Crystal  Symmetry  Functional  Remark  Result
lithium oxide (LiO3)  Imm2, orthorhombic  r2SCAN  -  maximum local magnetic moment 0.27 Bohr magnetons; magnetic polarization J 0.00 T; energy by which FM order is favored over the best competing order -26 meV per magnetic atom
potassium platinum oxide (KPt2O4)  I41/a, tetragonal  r2SCAN  the magnetic order is undecided  maximum local magnetic moment 0.07 Bohr magnetons; magnetic polarization J 0.04 T; Fermi-level spin polarization magnitude 16 %; energy by which FM order is favored over the best competing order 0.0 meV per magnetic atom
Ni3UO6  Cmc21  r²SCAN+rVV10  -  maximum local magnetic moment 1.59 Bohr magnetons; magnetic polarization J 0.00 T; energy by which FM order is favored over the best competing order -2.5 meV per magnetic atom
titanium chromium germanide (TiCrGe)  P-62m, hexagonal  r²SCAN+rVV10  -  maximum local magnetic moment 2.41 Bohr magnetons; magnetic polarization J 0.45 T; Fermi-level spin polarization magnitude 6 %; energy by which FM order is favored over the best competing order 89 meV per magnetic atom